{"formula": "ZnTi3N2", "sg": "P63/mmc", "xc": "DFT-PBEsol", "G-modulus [GPa]": 117, "Young's modulus [GPa]": 288}
{"formula": "Ca23Ge4VO32", "sg": "Cmmm", "xc": "DFT-HSE06", "formation energy per atom [eV atom⁻¹]": -2.75}
{"formula": "Sr8HgBi5", "sg": "I-4", "xc": "r2SCAN+rVV10", "atomic volume [Å^3/atom]": 36.9}
{"formula": "YPS4", "sg": "P-1", "case": "gap: G0W0", "xc": "G₀W₀@r2SCAN", "calculated lowest direct QP bandgap (G0W0, before subtracting the exciton binding energy) [eV]": 3.69}
{"formula": "Ba3Fe2O6", "sg": "P21/c", "xc": "DFT-HSE06", "calculated minimum vertical gap between the valence and conduction bands [eV]": 4.47}
{"formula": "UNbC2", "sg": "R-3m", "xc": "DFT-PBEsol", "formation energy per atom [eV atom⁻¹]": -0.47}
{"formula": "Rb2Pb2Te3 (310)", "sg": "C2/c", "xc": "r2SCAN+rVV10", "surface energy per unit area [J m⁻²]": 0.30}
{"formula": "InIrO4", "sg": "Cmmm", "xc": "DFT-r2SCAN", "G-modulus [GPa]": 80, "Young's modulus [GPa]": 214}
{"formula": "Cu2MoBr6", "sg": "R-3", "xc": "r2SCAN+rVV10", "total magnetic moment per atom [μB per atom]": 0.22}
{"formula": "Y5GeTe5", "sg": "C2/m", "xc": "r2SCAN+rVV10", "theoretical density [g/cm³]": 5.67, "decomposition energy ΔEd (compound minus competing phases) [meV atom⁻¹]": -4, "cohesive energy Ec [eV atom⁻¹]": 5.07, "DOS at EF [per eV per atom]": 0.22}
{"formula": "Er2Ge2O7", "sg": "Fd-3m", "xc": "a calculation of effective masses (r2SCAN on HSE06's structure, without spin-orbit coupling)", "splitting between the spin-up and spin-down valence band maxima [eV]": 0.00}
{"formula": "Nb6Mo5Os", "sg": "Immm", "case": "(001) surface", "xc": "DFT-r2SCAN", "surface energy per unit area [J m⁻²]": 2.80}
{"formula": "PbGeO3", "sg": "R-3", "case": "neutral Ge-site vacancy (VGe)", "xc": "DFT-r2SCAN", "total magnetic moment change ΔM upon vacancy formation [μ_B]": 0.00}
{"formula": "Y5Co2Au", "sg": "I4/mcm", "xc": "DFT-r2SCAN", "largest atomic magnetic moment [μ_B]": 1.23, "net magnetization [T]": 0.00, "absolute spin polarisation at the Fermi level [%]": 0.00, "E(lowest non-FM order) − E(FM) [meV per magnetic atom]": -32}
{"formula": "double perovskite LiLa2MoO6", "xc": "DFT-r2SCAN", "remark": "the magnetic order is undecided", "total magnetic moment per atom [μB per atom]": 0.10}
{"formula": "Ba3MgNb2O9", "sg": "P-3m1", "xc": "DFT-HSE06", "calculated band-gap energy [eV]": 4.27}
{"formula": "BaPd5Si2", "sg": "Immm", "case": "(001) surface", "xc": "DFT-r2SCAN", "remark": "on (001), S next to Ba and Pd, H to Pd", "EFS(H2S dissociation, adjacent fragments, r²SCAN) [eV]": -1.86}
{"formula": "Ca2Ir2Ga", "sg": "Immm", "xc": "DFT-r2SCAN", "total magnetic moment per atom [μB per atom]": 0.00}
{"formula": "tetragonal Mo5Si3", "sg": "I4/mcm", "case": "(100) surface", "xc": "DFT-PBEsol", "surface energy per unit area [J m⁻²]": 2.71}
{"formula": "Y4HgS2", "sg": "Cmcm", "xc": "DFT-r2SCAN", "atomic volume [Å^3/atom]": 24.8}
{"formula": "ScTiP", "sg": "P4/nmm", "xc": "DFT-r2SCAN", "remark": "the magnetic order is undecided", "largest atomic magnetic moment [μ_B]": 0.15, "net magnetization [T]": 0.10, "absolute spin polarisation at the Fermi level [%]": 12, "E(lowest non-FM order) − E(FM) [meV per magnetic atom]": 4}
{"formula": "Ba2CaSeO6", "sg": "Fm-3m", "xc": "DFT-HSE06", "calculated minimum vertical gap between the valence and conduction bands [eV]": 4.27, "calculated Eg^SOC [eV]": 4.26}
{"formula": "TiAuAl2", "sg": "P4/mmm", "xc": "r2SCAN+rVV10", "theoretical density [g/cm³]": 7.95, "decomposition energy ΔEd (compound minus competing phases) [meV atom⁻¹]": -29, "cohesive energy Ec [eV atom⁻¹]": 4.59, "DOS at EF [per eV per atom]": 0.43}
{"formula": "UHf4N5", "sg": "R-3m", "xc": "DFT-r2SCAN", "atomic volume [Å^3/atom]": 12.2}